Crystal & Space group & System & Method & Remark & Result & lab value \\
\hline
hexagonal FeTiB$_4$ & P6/mmm, No. 191 & - & DFT (r2SCAN) & - & V/N 8.0 A^3/atom & - \\
Sr2RhSi3 & P6/mmm & - & DFT (r2SCAN) & - & net magnetization 0.00 μB/atom & - \\
tetragonal GaMnNi$_2$ & I4/mmm, No. 139 & - & DFT (r2SCAN) & - & site magnetic moment (max.) 3.62 Bohr magnetons; μ_0M_s 1.15 T; unsigned degree of spin polarisation at E$_F$ 2 %; energy advantage of parallel spin alignment over the best alternative arrangement 60 meV per magnetic atom & GaMnNi2 (14M martensite): saturation magnetisation 0.603 T (nominal composition); GaMnNi2 (Fm-3m): ordered moment 3.05 μB (for Mn, 220 K, powder neutron diffraction) \\
monoclinic Cr$_2$CsF$_6$ & C2/m, No. 12 & - & PBE+U & - & D$_{calc}$ 3.81 g/cm^3 & - \\
K2SrP4O12 & I-4 & - & DFT (r2SCAN) & - & bulk modulus B$_0$ 29 GPa & - \\
tetragonal UNBr & P4/nmm, No. 129 & - & r2SCAN+rVV10 & - & net magnetization 0.00 μB/atom & - \\
orthorhombic BeNa$_2$H$_4$ & Fddd, No. 70 & - & DFT-PBE & - & D$_{calc}$ 1.23 g/cm^3; energy relative to the most stable decomposition products 20 meV/atom; E$_{coh}$ per atom 2.35 eV/atom & - \\
Ba3SiO4I2 & C2/c & - & DFT-PBE & - & V/N 27.0 A^3/atom & - \\
Cu4Zn3Ga6 & R3 & no spin & DFT (r2SCAN) & - & V/N 14.7 A^3/atom & - \\
tetragonal CoF$_3$ & I4/m, No. 87 & - & r2SCAN+U & - & energy relative to the most stable decomposition products 9 meV/atom & - \\
Ca2TiReO6 & P21/c & - & hybrid DFT (HSE06) & - & calculated direct band gap 1.78 eV; D$_{calc}$ 5.97 g/cm^3 & - \\
monoclinic SnRhTlBr$_6$ & C2, No. 5 & - & vdW-DF-cx & - & formation energy -0.62 eV/atom & - \\
monoclinic ScYCl$_3$ & C2/m, No. 12 & - & DFT (r2SCAN) & - & D$_{calc}$ 3.13 g/cm^3; energy relative to the most stable decomposition products 1 meV/atom; E$_{coh}$ per atom 4.51 eV/atom & - \\
tetragonal VNa$_3$O$_4$ & I$\bar{4}$2m, No. 121 & - & r2SCAN+D3 & - & net magnetization 0.00 μB/atom & - \\
orthorhombic NiFe$_3$As$_4$ & Pmc2$_1$, No. 26 & - & DFT (r2SCAN) & - & formation energy -0.13 eV/atom & - \\
hexagonal Sr$_2$GeTcO$_6$ & P6$_3$/mmc, No. 194 & - & DFT (r2SCAN) & - & net magnetization 0.00 μB/atom & - \\
tetragonal SnLa$_3$Se$_3$ & I4/mmm, No. 139 & - & r2SCAN+rVV10 & - & V/N 28.5 A^3/atom & - \\
rutile-type PdF$_2$ & - & - & DFT (r2SCAN) & - & net magnetization 0.00 μB/atom & - \\
Cr3ReB2 & Fdd2 & - & DFT (r2SCAN) & - & D$_{calc}$ 10.10 g/cm^3; energy relative to the most stable decomposition products 23 meV/atom; E$_{coh}$ per atom 5.33 eV/atom; density of states at the Fermi level 0.75 per eV per atom & - \\
AgNiF4 & P2/m & - & r2SCAN+U & - & D$_{calc}$ 5.10 g/cm^3; energy relative to the most stable decomposition products 68 meV/atom; density of states at the Fermi level 0.17 per eV per atom & - \\
rhombohedral Sc$_7$BCl$_{12}$ & R$\bar{3}$, No. 148 & - & DFT-PBE & - & D$_{calc}$ 2.75 g/cm^3; energy relative to the most stable decomposition products -9 meV/atom; E$_{coh}$ per atom 4.50 eV/atom; density of states at the Fermi level 0.59 per eV per atom & - \\
Cs2PtCr2S4 & Cmme & - & DFT-PBE & - & net magnetization 0.00 μB/atom & - \\
tetragonal OsNCl$_3$ & P4$_2$nm, No. 102 & - & rev-vdW-DF2 & - & net magnetization 0.00 μB/atom & - \\
orthorhombic TiScFeS$_4$ & Imma, No. 74 & - & DFT (r2SCAN) & - & D$_{calc}$ 3.36 g/cm^3; energy relative to the most stable decomposition products 39 meV/atom; E$_{coh}$ per atom 5.09 eV/atom; density of states at the Fermi level 0.25 per eV per atom & - \\
orthorhombic BiSeCl & Pnma, No. 62 & - & DFT-PBE & - & V/N 32.0 A^3/atom & - \\
orthorhombic Cd$_2$HgGd & Cmcm, No. 63 & - & DFT (r2SCAN) & - & formation energy -0.36 eV/atom & - \\
CsFeSnS4 & Cm & transition: Néel & r2SCAN+rVV10 fit to orders, Monte Carlo & - & T_N (fit to magnetic configurations) 244 K & - \\
YReMn & Imma & - & DFT (r2SCAN) & - & V/N 18.3 A^3/atom & - \\
rhombohedral TaLi$_7$O$_6$ & R3, No. 146 & - & DFT (r2SCAN) & - & bulk modulus B$_0$ 103 GPa & - \\
C15 Al$_2$La & - & - & BEEF-vdW & - & formation energy -0.50 eV/atom & formation enthalpy -36.1 kcal/mol (298 K) \\
calcite-type manganese(II) carbonate & - & - & PBEsol+U+V (U and V by linear response) & - & maximum atomic moment m$_{max}$ within PBEsol+U+V 4.31 Bohr magnetons & - \\
RbV3O6 & P21/c & - & r2SCAN+U & the magnetic order is undecided & site magnetic moment (max.) 1.40 Bohr magnetons; μ_0M_s 0.31 T; energy advantage of parallel spin alignment over the best alternative arrangement 0.0 meV per magnetic atom & - \\